First-principles data

* monoclinic HfO2, Vac_O–Nb_Hf pair, charge -3, spin 1, on the O site with 3 Hf at a mean 2.08 Å, about C1 symmetry, nucleus: Nb with 4 O at 2.10 to 2.24 Å and 1 Hf at 2.78 Å, part of the defect and with the most spin: DD-PBE0 on HSE06 geometries (remark: transition-metal guests' couplings missed their lab check; the ground state is unsure; the orbital term is left out, and may be large) axial ⁹³Nb hyperfine coupling b (A∥ = a + 2b) 21.4 MHz